Q: What does DFT (r2SCAN) give for an O atom (bonded to 2 Ga and 1 Zn; 3.89 Å from the defect) at interstitial H (charge -1; as H on metal; nearest metals In at 1.8 Å, In at 2.0 Å, Ga at 2.1 Å, In at 2.6 Å and In at 3.5 Å) in amorphous In-Ga-Zn oxide (In:Ga:Zn = 4:2:3) (remark: not checked against measurements; a learned potential made the glass; usually not the lowest form at this charge; without the cell's charged background, about 0.2 eV higher per unit of positive charge; with the core hole its sign may differ)?
A: The initial-state O 1s core-level binding energy shift relative to the O average in the defect-free film is -0.36 eV and the initial-state ΔBE(O 1s) vs. the same atom without the defect is -0.24 eV.

Task: estimate the DFT (r2SCAN) result for an O atom (bonded to 2 In and 2 Zn; 2.56 Å from the defect) at an O vacancy holding two H (charge +2; as one H on metal and a hydroxyl; the missing O was bonded to 1 In, 1 Ga and 2 Zn; nearest metals In at 1.8 Å, Zn at 2.0 Å, Zn at 2.2 Å, Ga at 2.4 Å and Zn at 3.6 Å) in amorphous In-Ga-Zn oxide (In:Ga:Zn = 2:1:1) (remark: not checked against measurements; a learned potential made the glass; without the cell's charged background, about 0.2 eV higher per unit of positive charge; with the core hole its sign may differ).
Answer: initial-state O 1s core-level binding energy shift relative to the O average in the defect-free film 0.26 eV and initial-state ΔBE(O 1s) vs. the same atom without the defect 0.39 eV

Q: What does DFT (r2SCAN) give for an O atom (bonded to 3 Ga; 3.66 Å from the defect) at an O vacancy holding two H (charge +2; as one H on metal and a hydroxyl; the missing O was bonded to 2 In and 1 Ga; nearest metals Ga at 1.8 Å, In at 2.1 Å, In at 3.0 Å, Ga at 3.7 Å and Ga at 3.7 Å) in InGaZnO₄ in the amorphous phase (remark: not checked against measurements; a learned potential made the glass; without the cell's charged background, about 0.2 eV higher per unit of positive charge; with the core hole its sign may differ)?
A: The initial-state O 1s core-level binding energy shift relative to the O average in the defect-free film is 0.73 eV and the initial-state ΔBE(O 1s) vs. the same atom without the defect is -0.01 eV.

Task: estimate the DFT (r2SCAN) result for an O atom (neighbours Zn at 2.03 Å (which has 3 O), Zn at 2.03 Å (5 O), Zn at 2.05 Å (4 O), Zn at 2.10 Å (4 O), Zn at 2.23 Å (5 O); 2.54 Å from the defect) at interstitial H (charge -1; as H on metal; nearest metals Zn at 1.6 Å, Zn at 1.7 Å, Zn at 2.4 Å, Zn at 2.6 Å and Zn at 3.1 Å) in amorphous indium-zinc oxide (1:5 In:Zn) (remark: not checked against measurements; a learned potential made the glass; usually not the lowest form at this charge; without the cell's charged background, about 0.2 eV higher per unit of positive charge; with the core hole its sign may differ).
Answer: initial-state O 1s core-level binding energy shift relative to the O average in the defect-free film -0.34 eV and initial-state ΔBE(O 1s) vs. the same atom without the defect -0.39 eV

Q: What does DFT (r2SCAN) give for an O atom (bonded to 2 In and 1 Ga; to 2 In, 1 Ga and 1 Zn without the defect; 2.61 Å from the defect) at an O vacancy (charge 0; the missing O was bonded to 1 In, 1 Ga and 1 Zn; nearest metals Zn at 1.7 Å, In at 1.8 Å, Ga at 2.4 Å, Zn at 2.9 Å and In at 3.2 Å) in amorphous indium gallium zinc oxide with an atomic ratio of In:Ga:Zn = 2:1:2 (remark: not checked against measurements; a learned potential made the glass; with the core hole its sign may differ)?
A: The initial-state O 1s core-level binding energy shift relative to the O average in the defect-free film is -0.03 eV and the initial-state ΔBE(O 1s) vs. the same atom without the defect is 0.36 eV.

Task: estimate the DFT (r2SCAN) result for an O atom (bonded to 2 In, 1 Ga and 1 Zn; 4.00 Å from the defect) at an O vacancy holding one H (charge +1; as H on metal; the missing O was bonded to 2 In and 1 Ga; nearest metals In at 2.0 Å, In at 2.1 Å, Ga at 3.0 Å, In at 3.3 Å and Zn at 3.3 Å) in amorphous indium gallium zinc oxide with an atomic ratio of In:Ga:Zn = 1:2:1 (remark: not checked against measurements; a learned potential made the glass; without the cell's charged background, about 0.2 eV higher per unit of positive charge; with the core hole its sign may differ).
Answer: initial-state O 1s core-level binding energy shift relative to the O average in the defect-free film 0.02 eV and initial-state ΔBE(O 1s) vs. the same atom without the defect -0.03 eV

Q: What does DFT (r2SCAN) give for an O atom (bonded to 1 In and 3 Zn; 3.20 Å from the defect) at an O vacancy (charge 0; the missing O was bonded to 2 In and 2 Zn; nearest metals Zn at 1.6 Å, Zn at 1.8 Å, In at 1.9 Å, In at 2.8 Å and Zn at 2.9 Å) in amorphous indium-zinc oxide (1:3 In:Zn) (remark: not checked against measurements; a learned potential made the glass; with the core hole its sign may differ)?
A: The initial-state O 1s core-level binding energy shift relative to the O average in the defect-free film is 0.24 eV and the initial-state ΔBE(O 1s) vs. the same atom without the defect is 0.13 eV.

Q: What does DFT (r2SCAN) give for an O atom (bonded to 2 In and 1 Ga; 3.40 Å from the defect) at interstitial H (charge -1; as a hydroxyl; nearest metals Zn at 2.6 Å, Ga at 2.6 Å, Ga at 2.7 Å, In at 3.3 Å and In at 3.3 Å) in amorphous indium gallium zinc oxide with an atomic ratio of In:Ga:Zn = 1:3:2 (remark: not checked against measurements; a learned potential made the glass; metals trap two of the electrons, and in HSE06 such forms are almost never as stable as charge +1; without the cell's charged background, about 0.2 eV higher per unit of positive charge; with the core hole its sign may differ)?
A: The initial-state O 1s core-level binding energy shift relative to the O average in the defect-free film is -0.04 eV and the initial-state ΔBE(O 1s) vs. the same atom without the defect is -0.02 eV.